r²SCAN+rVV10 predicts that the reaction O-H* + Ta(NtBu)(NMe2)3 → O-Ta(NtBu)(NMe2)2* + HNMe2 (first ligand exchange) on (101) surface of α-cristobalite SiO₂ with 4.9 Q³ silanols per nm² (calculated in a cell of 1.63 square nanometers) has an energy of the slab's highest occupied state with respect to vacuum after reaction and desorption of any gaseous byproduct of -5.44 eV, a slab ε_LUMO referenced to the vacuum level (after the step, any evolved gas removed) of -1.04 eV and an outward dipole moment change Δμ per cell after the reaction step, relative to the surface before it, excluding any gas-phase product of 0.66 e Å.
r²SCAN+rVV10 predicts that the reaction Ga-N-H* + AlMe3 → Ga-N-AlMe2* + CH4 (next cycle's ligand exchange; following N-H* + GaMe3 → N-GaMe2* + CH4 and then N-GaMe2* + NH3 → N-GaMe(NH2)* + CH4 and then N-GaMe(NH2)* + NH3 → N-Ga(NH2)2* + CH4; the grafted Ga is bonded to one N and one NH2 of the surface) on (0001) face of β-Si₃N₄ bearing 6.0 NH₂ and 6.0 NH per 100 Å² (calculated in a cell of 1.50 square nanometers) has a position of the slab's highest filled level on the vacuum scale prior to the reaction step of -4.49 eV, an energy of the slab's lowest unoccupied state relative to the vacuum level before reaction of -0.75 eV and a change in outward dipole moment per cell from the initial surface to the transition state of -0.17 e Å.